Computed values

## cadmium tin sulfide (Cd2SnS3) [P-3m1]
r2SCAN meta-GGA results
remark: doubtful: the gap is so narrow that the bands may be inverted
electron band mass: 0.22 m₀

## massicot (lead(II) oxide), at 1 GPa
DFT-LDA results
electron band mass: 0.30 m₀